DFT results

first intermediate in the aqueous cleavage of the B-N bond of B(NH2)(OH)-NHB(NH2)2 (a cluster model of boron nitride) by OH⁻, 3 further explicit waters, etchant at 1 mol/L, associative path; at this point: adduct / B3LYP-D4/C-PCM / B(central)–N(leaving) bond length 1.522 Å
Mg-Mo co-doped wurtzite GaN with 12.5% Mg and 4.17% Mo on the cation sites, 0 GPa, Ga$_{40}$Mg$_{6}$Mo$_{2}$N$_{48}$ quasirandom supercell, single configuration / r²SCAN (remark: not checked against measurements) / piezoelectrically stiffened longitudinal sound velocity along the c axis 7.65 km s⁻¹
amorphous InGaZnO$_{4}$ generated with a cooling rate of 270 K/ps, O atom (neighbours Zn at 1.91 Å (which has 4 O), Zn at 1.92 Å (5 O), In at 2.03 Å (5 O)), pristine structure from quench run 3 / LAK ΔSCF on r2SCAN geometries (remark: not checked against measurements; a learned potential made the glass) / core-electron binding energy shift ΔCEBE of O 1s from the O mean in the defect-free film -0.82 eV
CH$_{3}$C adlayer on the Co/Si-terminated CoSi(100) surface, surface cell area 1.17 nm² / rev-vdW-DF2 (remark: not checked against measurements) / average formation energy per adsorbate at a coverage of 7.7 nm⁻², relative to gas-phase CH$_{4}$ and H$_{2}$ 2.29 eV
clean Ru(0001), reaction HfCp2Cl2 → C10H9Cl2Hf* + H* (by C-H scission; HfCp2Cl2 = dichlorobis(cyclopentadienyl)hafnium) at a full inhibitor layer of butanethiol (bound by BuSH → C4H9S* + ½ H2; 5.7 per nm²), less one molecule per cell,, 1.57 nm² supercell / r2SCAN+rVV10 (remark: an unconfirmed saddle) / Bader charge of the reacting Ru atom at the transition state 0.10 e / Bader charge of the reacting C atom at the transition state -0.19 e / Bader charge of the reacting H atom at the transition state -0.01 e
β-Ga$_{2}$O$_{3}$ (space group No. 12), Ge$_{Ga}$ center, tetrahedrally coordinated Ga site, charge state +1 / HSE / Ge–O distance to the 3 nearest O neighbors 1.77 Å / harmonic germanium–oxygen stretch constant for the 3 closest oxygen atoms 20.1 eV/Å² / separation between germanium and its 4th closest neighboring oxygen atom 1.79 Å / k$_{stretch}$(Ge–O) for the 4th nearest O 17.7 eV/Å²
NMe3 adsorbed on bare Si(100), with buckled dimers (p(2×2)), adsorbed without dissociation, 0.85/nm² / ωB97M-V//r2SCAN+rVV10 (remark: the same calculation in r2SCAN+rVV10 missed its lab check) / E$_{ad}$ (negative values indicate attraction to the surface) -2.03 eV
short-circuited Mo(110)/Hf$_{0.5}$Zr$_{0.5}$O$_{2}$(001)/Mo(110) capacitor with a polar Pca2_1 film, 8 cation planes thick, ordered alloy, bcc Mo strained to fit the film, abrupt single-domain model, polarization counted from cubic fluorite, with Al in place of all the outermost cations and 1/2 O removed for each outermost cation at its top interface, polarized away from the top interface, planes counted from the interface that the polarization points away from / r2SCAN+rVV10 (remark: not checked against measurements) / mean QTAIM charge of the cations in cation plane 1 2.28 e / mean QTAIM charge of the cations in cation plane 2 2.66 e / mean QTAIM charge of the cations in cation plane 3 2.67 e / mean QTAIM charge of the cations in cation plane 4 2.67 e / mean QTAIM charge of the cations in cation plane 5 2.67 e / mean QTAIM charge of the cations in cation plane 6 2.67 e
C$_{3}$H$_{4}$N$_{2}$ binding to [Co(H$_{2}$O)$_{6}$]²⁺ in water (giving [Co(C$_{3}$H$_{4}$N$_{2}$)(H$_{2}$O)$_{5}$]²⁺ + H$_{2}$O), ligand, in any protonation state: imidazole / ωB97M-V/SMD//B3LYP-D4 with no outer waters (remark: this method missed its lab check; the method's mean absolute error on like measurements is 8.1 log units) / log10 of the association constant at 25 °C 3.7 / Δ$_{r}$G° at 25 °C -21.0 kJ/mol
GaAs (space group No. 216), (110) cleavage, interlayer spacing 2.00 Å at the cut, mixed Ga/As termination on both faces / r²SCAN / areal density of broken bonds 8.8 per nm² / longitudinal modulus along the plane normal 143 GPa
permingeatite (Cu$_{3}$SbSe$_{4}$), structure optimized with r2SCAN / LAK + Boltzmann transport with a constant mean free path (remark: the same calculation in r2SCAN missed its lab check) / ordinary low-field Hall coefficient R$_{H}$ for B ∥ a at 295 K (negative for electrons) 24.6 ×10⁻¹⁰ m³/C / initial slope dρ_H/dB of the ordinary Hall resistivity at 295 K for B ∥ c (negative if electron-like) -3.88 ×10⁻¹⁰ m³/C / low-field ordinary Hall constant at 295 K, averaged over field directions (positive if hole-like) 15.1 ×10⁻¹⁰ m³/C
gas-phase dissociative ionization e⁻ + HfCp2(OMe)2 → HfCp(OMe)2 + Cp⁺ + 2 e⁻ / B2GP-PLYP-D3(BJ)//ωB97X-D3(BJ) (remark: not checked against measurements) / thermodynamic threshold energy at 0 K 12.00 eV